Calculated properties

Within HSE06, YNiAl4Sn2 in R-3m is found to have a density of states within about 0.2 eV of the Fermi level of 0.185 states/eV per atom. Within PBEsol+SOC, SnTe (tin telluride) in P63/mmc, #194 is found to have a density of states within about 0.2 eV of the Fermi level of 0.168 states/eV per atom and a mean Fermi velocity of 5.972 10⁵ m/s. ZrNb3FeN5 (zirconium niobium iron nitride) in Imm2, #44 was studied in PBEsol, where its density of states within about 0.2 eV of the Fermi level equals 0.380 states/eV per atom, its spin polarisation near the Fermi level equals -17.53 % and its largest spin moment on one atom equals 2.543 μB. Within r2SCAN+D3(BJ), PtTaS2Se2 in C2/m, #12 (at the lattice parameters of HfTaS2Se2) is found to have a density of states within about 0.2 eV of the Fermi level of 0.575 states/eV per atom. Within HSE06, intermetallic IrSn2 in Fm-3m, #225 ((110) in-plane biaxial strain of -1.5%) is found to have a density of states within about 0.2 eV of the Fermi level of 0.335 states/eV per atom and a mean Fermi velocity of 9.018 10⁵ m/s. Within PBEsol, B19 TiPd in Pmma, #51 is found to have a density of states within about 0.2 eV of the Fermi level of 1.178 states/eV per atom and a mean Fermi velocity of 2.966 10⁵ m/s. intermetallic ScNi2Cd in Fm-3m, #225 was studied in WC, where its density of states within about 0.2 eV of the Fermi level equals 0.721 states/eV per atom and its mean Fermi velocity equals 4.673 10⁵ m/s. Within PBEsol+D3, Pb2CaNAs in P4/mmm, #123 is found to have a density of states within about 0.2 eV of the Fermi level of 0.389 states/eV per atom. Within HSE06, ordered YAs0.5P0.5 in P4/mmm, #123 is found to have a density of states within about 0.2 eV of the Fermi level of 0.048 states/eV per atom. Within BLYP, KIn2TiCl6 (potassium indium titanium chloride) in R3, #146 is found to have a density of states within about 0.2 eV of the Fermi level of 0.710 states/eV per atom, a spin polarisation near the Fermi level of 100 % and a largest spin moment on one atom of 0.953 μB. Within OFR2, intermetallic VFe6Ir in P4/mmm, #123 (remark: doubtful) is found to have a density of states within about 0.2 eV of the Fermi level of 0.675 states/eV per atom, a spin polarisation near the Fermi level of -4.98 % and a largest spin moment on one atom of 2.613 μB. Sr2Pt4Si3 (strontium platinum silicide) in I-4m2, #119 was studied in OFR2, where its density of states within about 0.2 eV of the Fermi level equals 0.584 states/eV per atom.